Simulation summary

| crystal | symmetry | case | theory | remark | result |
|---|---|---|---|---|---|
| amorphous In-Ga-Zn-O (In:Ga:Zn = 2:1:2) | - | In atom (bonded to 4 O at 1.99 to 2.10 Å), quenched, defect-free, sample ID 7 | DFT (r2SCAN) | such values missed their lab check, which had only other elements; a learned potential made the glass | quadrupole coupling C_Q of ¹¹⁵In -296 MHz; field-gradient asymmetry η 0.55 |
| bare NbN(100) following hydrogen adsorption, 1.3 × 10¹⁴ cm⁻² H added | - | in-plane supercell area: 0.78 nm2 | r2SCAN+rVV10 | - | number of broken back bonds in the cell 0 |
| extra Ge atom in amorphous phosphosilicate with eight Si per P | - | ensemble mean over amorphous models, lowest-energy site in each | PBEsol on r2SCAN geometries | not checked against measurements; the glass is a bond-switching model; inside a band | transition level above valence band (+3/+2) -1.39 eV |
| β-silicon nitride | P63/m | C interstitial (C(i)), -2 charge state, 1 × 10²⁰ defects per cm³, at 300 K within the relaxation time approximation, excluding scattering by free carriers | r2SCAN + T-matrix and Boltzmann transport | this method missed its lab check on dopants that give free carriers; the defect's scattering is probably a little low; this method makes the pure crystal's conductivity far too high | phonon frequency (below which 50% of the heat is carried) 3.2 THz; phonon mean free path (below which 50% of the heat is carried) 250 nm |
| F-substituted rutile SnO2(110) (initially bare, 2.3 O/nm² replaced, 2 F per O) | - | reaction O(surface) + F2(g) → 2 F(surface) + 1/2 O2(g), in-plane supercell area: 1.29 nm2 | RPBE//r2SCAN+rVV10 | not checked against measurements; sensitive to the slab's thickness | mean reaction energy (from zero up to this coverage) -4.50 eV |
| hydroxylated alpha-Al2O3 (0001) carrying 15.3 × 10¹⁴ bridging OH/cm² | - | band of the bend of OH bonded to two Al (2 modes per cell) at the reacting site after the step O-H* + O-SiMe2(NMe2)* → (O)2SiMe2* + HNMe2 (earlier: SiMe2(NMe2)2 binds at O-H and loses NMe2 as HNMe2), slab model with a cell area of 1.4 nm² | r2SCAN+rVV10 | such values missed their lab check in r2SCAN+rVV10; the product may have lower forms; less sure, as it couples to atoms that were held | harmonic wavenumber of the band's lowest mode 800 cm-1; harmonic wavenumber of the band's highest mode 820 cm-1 |
| TiF4 adsorbed on Al-terminated Al3Ti(110) precovered with 7.1 CH3 per nm² | - | 1.4 nm² cell | rev-vdW-DF2 | the layer has a lower arrangement that the search missed; the search may have missed a lower arrangement of the layer; the layer is metastable; a rough estimate, and no saddle | energy to press the molecule through the layer, relative to the gas 0.47 eV |
| wurtzite ZnO(10-10), initially bare, with O replaced by 2 F at 0.7 per nm² | - | recoil ejection of Zn from the surface, Zn pushed directly away from the surface along its normal, 2 Zn-O and 2 Zn-F bonds holding it, 1.36 Å beneath the uppermost atom, 1.34 nm² cell at 0 K | r2SCAN molecular dynamics | not checked against measurements; may be off, as the trajectory didn't conserve energy well; it passes close to another atom | threshold recoil energy (at which the Zn leaves as ZnF) 8.98 eV |